First-principles data

Compound & Symmetry & System & Method & Remark & Surface energy [J/m²] \\
\hline
ZrCu2Zn3 & P6/mmm & (21-30) surface & r2SCAN meta-GGA & - & 1.64 \\
ordered K$_{0.125}$Na$_{0.875}$CO$_{2}$ & P1 & (001) slab & r²SCAN+rVV10 & - & 0.37 \\
BSF & P3c1 & (0001) slab & r²SCAN+rVV10 & - & 0.18 \\
TaW$_{3}$N$_{6}$ & P6$_{3}$/mcm & (10-13) slab & r2SCAN meta-GGA & - & 2.19 \\
LaIr2InN & Cmcm & (031) surface & r2SCAN meta-GGA & - & 1.23 \\
Li$_{12}$Mo$_{6}$O$_{23}$Se & P1 & (10-1) slab & r2SCAN meta-GGA & - & 0.41 \\
AgHgVO$_{4}$ & Imma & (110) slab & r2SCAN meta-GGA & may be polar & 0.81 \\
Al10GaKS24Zn8 (010) surface & P1 & - & r2SCAN meta-GGA & may be polar & 0.65 \\
Ca$_{2}$MgTe$_{3}$ & Cmc2$_{1}$ & (010) slab & r²SCAN+rVV10 & - & 0.60 \\
Mg$_{2}$Sn$_{3}$Se$_{6}$S$_{2}$ & P2$_{1}$3 & (111) slab & r²SCAN+rVV10 & - & 0.43 \\
YRh$_{5}$ & P6/mmm & (10-11) slab & r2SCAN meta-GGA & - & 1.98 \\
Cu$_{13}$O$_{7}$ & P-1 & (001) slab & r²SCAN+U & - & 0.46 \\
Cu$_{2}$CdSiSe$_{4}$ & I-42m & (001) slab & r2SCAN meta-GGA & - & 0.30 \\
Sc$_{3}$Nb$_{3}$Os$_{8}$Sn$_{2}$ & Pm-3m & (111) slab & r²SCAN+rVV10 & - & 3.05 \\
PbIn$_{16}$Se$_{7}$S$_{16}$ & Cm & (010) slab & r2SCAN meta-GGA & perhaps lowered by a distortion & 0.40 \\
Ba$_{3}$Ru$_{2}$O$_{6}$(O$_{2}$)$_{3}$ & C2/m & (001) slab & r2SCAN meta-GGA & perhaps lowered by a distortion & 0.24 \\
Ga2SbP & I-42d & (102) surface & r2SCAN meta-GGA & - & 0.69 \\
Pt2AgCd & R-3m & (01-12) surface & r²SCAN+rVV10 & - & 1.34 \\
Ni$_{3}$MnO$_{6}$ & R3 & (01-12) slab & r²SCAN+U & may be polar & 1.38 \\
CsLa$_{4}$InTe$_{4}$ & P2/m & (001) slab & r²SCAN+rVV10 & - & 0.44 \\
Tl$_{2}$ThTe$_{3}$ & C2/m & (001) slab & r2SCAN meta-GGA & - & 0.18 \\
La$_{4}$Te$_{3}$ & I-43d & (310) slab & r²SCAN+rVV10 & - & 0.90 \\
Mn$_{2}$Pd$_{5}$I & P-4m2 & (001) slab & r2SCAN meta-GGA & - & 0.05 \\
NbTe$_{2}$I$_{2}$ & C2/m & (021) slab & r²SCAN+rVV10 & - & 0.20 \\
In$_{14}$AlSb$_{3}$As$_{12}$ & P1 & (315) slab & r2SCAN meta-GGA & - & 0.55 \\
ZnAlReO$_{3}$N & P-4m2 & (110) slab & r2SCAN meta-GGA & - & 1.64 \\
H$_{4}$Si$_{2}$C$_{2}$OF$_{2}$ & Imm2 & (010) slab & r²SCAN+rVV10 & - & 0.12 \\
WAl3 & C2/m & (10-1) surface & r2SCAN meta-GGA & - & 1.40 \\
ZnAlCrO4 & P4122 & (111) surface & r2SCAN meta-GGA & - & 2.09 \\
PbInTeI & C2/m & (001) slab & r²SCAN+rVV10 & - & 0.24 \\
BaZrTeO6 & P312 & (0001) surface & r2SCAN meta-GGA & may be polar & 1.81 \\
ordered Hg$_{0.75}$Zn$_{0.25}$Te & I-42m & (101) slab & r²SCAN+rVV10 & - & 0.36 \\